DFT results

- F/Pd(111) with 22.9 F atoms nm⁻² adsorbed on the originally clean surface, 0.79 nm² supercell: r²SCAN+rVV10 (remark: a rebuilt layer, which a real surface needn't reach; from a provisional projection; r2SCAN+rVV10's magnetism here may be an artefact) ICOHP prior to modification, averaged over the intact Pd–Pd back bonds of a lifted surface Pd that ends up bound to 4 added F -0.96 eV, average ICOHP of the intact back bonds to Pd after modification, for a lifted surface Pd atom bonded to 4 added F -0.71 eV